At the LAK on r²SCAN geometries level, a Zn atom (bonded to 4 O; 3.77 Å from the defect) at an O vacancy with one H 2.6 Å away (charge +1; as H on metal; the missing O was bonded to 1 In and 3 Zn; the metals nearest to the vacant site are Zn at 2.4 Å, Zn at 2.6 Å, Zn at 2.7 Å, In at 2.9 Å and Zn at 3.1 Å) in amorphous indium zinc oxide with an atomic In:Zn ratio of 1:5 (remark: such values missed their lab check; a learned potential made the glass; includes a lasting rearrangement of the glass; the sign means little, as η is near 1) shows a C_Q (e²qQ/h) of ⁶⁷Zn of -16.7 MHz. According to HSE06, a Ca–W defect pair (Ca_Hf–W_Hf) in m-HfO2 (charge -2, spin 1, about C1 symmetry, nucleus: Hf with 7 O at 1.97 to 2.30 Å, 3.39 Å from the atom with the most spin) (remark: hardly checked against measurements for such a metal; the isotropic part lacks core polarization) has a ¹⁷⁷Hf principal hyperfine coupling constant (smallest in magnitude) of 3.38 MHz, a ¹⁷⁷Hf HFC principal value Aii (second largest in magnitude) of 3.92 MHz and a largest-magnitude principal value of the ¹⁷⁷Hf hyperfine tensor of 5.05 MHz. At the HSE06 level, Os substituting for Ga in ZB GaAs (charge 0, spin 1/2, about C3v symmetry, nucleus: Ga with 4 As at 2.45 Å, 7.96 Å from the atom with the most spin, mean of 3 alike) (remark: sensitive to the k-mesh) shows a ∫(ρ↑ − ρ↓) dV over the atom's Voronoi cell of 0.005 electrons, a Ns↑ − Ns↓ in the atom's PAW sphere of 0.002 electrons and a PAW-sphere p spin population of the atom of 0.002 electrons. According to LAK on r²SCAN geometries, a Ga atom (bonded to 4 O; 3.76 Å from the defect) at an O vacancy (charge 0; the missing O was bonded to 2 Ga and 1 Zn; nearest metals Ga at 1.2 Å, Ga at 1.5 Å, Zn at 2.7 Å, Ga at 3.5 Å and Zn at 3.6 Å) in amorphous gallium zinc oxide with an atomic Ga:Zn ratio of 2:1 (remark: such values missed their lab check; a learned potential made the glass; includes a lasting rearrangement of the glass) has a ⁷¹Ga quadrupole coupling constant (C_Q) of 10.1 MHz. At the G0W0@ωB97X-D3(BJ)//ωB97X-D3(BJ) level, gaseous Mg(OH)(Me-amd) (name: (N,N'-dimethylacetamidinato)(hydroxo)magnesium) (remark: not checked against measurements) shows an EB of occupied level 14 (numbered from the HOMO, degenerate levels grouped) of 21.3 eV, an EB of occupied level 15 (numbered from the HOMO, degenerate levels grouped) of 23.0 eV, an EB of occupied level 16 (numbered from the HOMO, degenerate levels grouped) of 23.8 eV, an EB of occupied level 17 (numbered from the HOMO, degenerate levels grouped) of 26.5 eV, an EB of occupied level 18 (numbered from the HOMO, degenerate levels grouped) of 28.5 eV and an EB of occupied level 19 (numbered from the HOMO, degenerate levels grouped) of 29.1 eV. At the r²SCAN+rVV10 level, the reaction Si-Si + CH3OH → Si-OCH3 + H-Si of one molecule with one Si-Si bond in H12Si108 model of a-Si:H with 10% H (at one 2.29 Å bond picked as typical, with the attacked Si bonded to 2 H and 2 Si, and the leaving Si to 4 Si at angles of 101°, 103° and 132° to the bond, before the molecule comes) (remark: a learned potential made the glass) shows a Bader effective charge of the Si being attacked of 1.22 e and a Bader charge on the leaving Si atom of -0.15 e. At the r²SCAN+rVV10 level, a surface Ru atom (bonded to H and 9 Ru; level with the adsorbate-free surface's top heavy atom) beside intact adsorbed (3-aminopropyl)triethoxysilane on bare Ru(0001) slab (coverage 0.63 per nm²) shows a d_Ru-H of 1.96 Å, a minimum bond distance r_min(Ru–Ru) of 2.57 Å and a largest bond length d(Ru–Ru) of 2.76 Å. According to HSE06, a Hf–Zn defect pair (Hf_Al–Zn_Al) in alpha-Al2O3 (charge -1, spin 1/2, about C1 symmetry, nucleus: O with 2 Al at 1.78 to 1.88 Å, 1 Zn at 1.96 Å and 1 Hf at 2.13 Å, 2.13 Å from the atom with the most spin) has a PAW-sphere p spin population of the atom of 0.009 electrons. At the r²SCAN level, vacancy-assisted Pd migration in WSi2 (space group I4/mmm) (on Si's site, paired with a vacancy of Si) (remark: this method missed its lab check; may not be converged with the cell's size) shows a diffusion activation energy at constant vacancy concentration of 0.93 eV. At the harmonic transition-state theory on r²SCAN+rVV10//rev-vdW-DF2 level, SiH2Cl2(ads) → SiHCl2(ads) + H(ads) on Si-terminated IrSi(011), axes b < a < c, at an F precoverage of 5.1 nm⁻² (1.57 nm² cell) (remark: the same calculation in rev-vdW-DF2 missed its lab check on clean surfaces' barriers) shows a log10 of the reverse rate constant in s⁻¹ at 300 °C, per site at unit coverages of -1.5. According to DD-RSH-CAM, interstitial Cr in 2H-MoSe2 (space group P63/mmc) (remark: a lower state may be missing; a less sure level; may be too deep; less sure for a partly filled d or f shell; this method missed its lab check) has a (0/+1) donor level above the valence band of 1.19 eV and a (0/+1) donor level below the conduction band of 0.20 eV. At the PBE0-D3(BJ)//ωB97X-D3(BJ) level, the vapor-phase oxidative addition (OA) step CuI + CH3CH2I → Cu(C2H5)I2 (remark: the same calculation in ωB97M-V missed its lab check on activation energies; backside and radical paths weren't searched) shows a ΔH‡(298 K) relative to separated reactants on the triplet surface of 157.6 kJ mol⁻¹.